We ran r²SCAN on trigonal Ga3Al3P4Sb2 (P3m1) (remark: doubtful: the gap is so narrow that the bands may be inverted) and found that its electron effective mass is 0.12 m₀.

When monoclinic Ga4Al2AsSb5 (C2) ((001) plane strained biaxially by +1%) is calculated with PBEsol, the electron effective mass is 0.03 m₀.

We ran rVV10 on C10H8I2F2N2Pt (P-1) (at 0.5 GPa) (remark: doubtful) and found that its electron effective mass is 1.38 m₀.

When trigonal CsHgGaF6 (P312) ([11-20], [1-100] shear strain component = +1.5%) is calculated with PBEsol, the electron effective mass is 0.73 m₀.

When tetragonal CH4N2Se (P4/nmm) (external pressure of 0.5 GPa) is calculated with r2SCAN+D3(BJ), the electron effective mass is 0.76 m₀.

We ran TM on monoclinic C5Br8F4N2O (C2/c) (remark: doubtful) and found that its electron effective mass is 1.71 m₀.

We ran LMBJ on monoclinic S2As2O9 (P21/c) (external pressure of 0.5 GPa) (remark: doubtful) and found that its electron effective mass is 1.79 m₀.

We ran TASK on monoclinic CsRbAgAs (P21/m) (fixed CsRbAgSb cell) (remark: doubtful) and found that its electron effective mass is 0.58 m₀.

We ran LDA on monoclinic AgCdAlTe3 (Cm) (under biaxial strain of +1.6% in the (001) plane, other dimensions fixed) (remark: doubtful: the gap is so narrow that the bands may be inverted) and found that its electron effective mass is 0.06 m₀.

When Li2PbF6 (P321) is calculated with HISS, the electron effective mass is 0.99 m₀.

We ran LDA on trigonal HfSn4Se10 (P-3m1) ((0001) plane strained biaxially by +1%) and found that its electron effective mass is 0.38 m₀.

We ran HSE06 on orthorhombic SbNO (I212121) and found that its electron effective mass is 0.46 m₀.